Computed values

[LDA+SOC] MgScZr (space group I4mm, #107): volume = 22 Å3/atom
[r2SCAN meta-GGA] Zr4Nb4AlGa3 (space group Amm2): heat of formation = -0.5 eV atom⁻¹